DFT results

Compound, Symmetry, Theory, Computed smallest direct gap [eV]
MgBePb2P4, No. 82, GLLB-SC, 0.758